- anatase polymorph of TiO2 with substitution of 1 Ti by La and 1 O by Cl in every 8 formula units, lowest-energy configuration found, relaxed at zero stress, space group Cm, ideal anatase axes a ≤ b, single domain, clamped, 0 K: LDA (remark: the same calculation in r2SCAN+rVV10 missed its lab check; the anatase cell is partly reconstructed; its symmetry isn't settled) ΔD/(ε0 ΔE) along a between E = ±1 MV/cm 37.2, induced polarization along the a axis at E = 1 MV/cm 3.21 μC cm⁻², Wst (1 MV/cm, E ∥ a) 1.59 J/cm³
- a (111) superlattice of perovskite SrTiO3 and SrZrO3, 1 and 1 cation planes in turn, stress-free, space group P21/c, pseudocubic axes a ≤ b ≤ c, single domain at 0 K and fixed strain: PBEsol (remark: the same calculation in r2SCAN+rVV10 missed its lab check; omits the quantum motion that keeps real SrTiO3 non-polar) secant permittivity along the layer normal between ±1 MV/cm 70.0, P(1 MV/cm) − P(0) normal to the layers 6.11 μC cm⁻², energy-storage density W at E = 1 MV/cm (E ⊥ layers) 3.02 J/cm³
- perovskite (SrTiO3)_4 containing 1 substitutional Hf at Ti positions, monodomain (110) film commensurately strained to SrRuO3, P1 phase, a ≤ b in pseudocubic notation, fixed-strain conditions at 0 K: LDA (remark: the same calculation in r2SCAN+rVV10 missed its lab check; for one orientation of the dopants; seems to include a switch that may be irreversible; the cell is polar, so this may be a frozen ferroelectric's response; omits the quantum motion that keeps real SrTiO3 non-polar) out-of-plane dielectric constant between fields of ±1 MV/cm 191, polarisation response to a 1 MV/cm field normal to the film, in the less polarisable sense 16.14 μC cm⁻², energy density ∫E dP on charging to 1 MV/cm in the stiffer of the two out-of-plane directions 3.96 J/cm³
- TiO2 in the rutile structure with Zr occupying 1 of the Ti sites in 8 formula units, (110)-oriented film under 0% biaxial strain, space group C2/m, axes of the ideal rutile cell with a ≤ b, single domain, 0 K, constant strain: r²SCAN+rVV10 with PBEsol's Born charges and ε∞ (remark: this method missed its lab check; for one orientation of the dopants; undoped rutile TiO2 comes out much too soft) out-of-plane dielectric constant between fields of ±1 MV/cm 140, induced OOP polarization at a bias field of 1 MV/cm 12.30 μC cm⁻², volumetric energy storage density (ESD) at 1 MV/cm applied across the film thickness 5.66 J/cm³